## bare amorphous Al2O3, surface O atom (bonded to 3 Al; 1.3 Å below the adsorbate-free surface's top heavy atom) beside intact adsorbed RuCp2, coverage 0.90 per nm²
r2SCAN on r2SCAN+rVV10 geometries results
remark: one small patch, and a learned potential made the glass; a bond of the surface opens
net Bader charge of the oxygen atom in the ground state: -1.66 e
Q_Bader of O (final state, incl. core-hole charge): -0.94 e